| Formula | Symmetry | Functional | Result |
|---|---|---|---|
| orthorhombic CuHgSbSe<sub>3</sub> | Cmc2<sub>1</sub>, No. 36 | HSE06 hybrid DFT | calculated band gap 1.2 eV |
| monoclinic Cs<sub>2</sub>NaCuSe<sub>6</sub> | C2, No. 5 | r2SCAN+rVV10 | volume 31 Å³ per atom |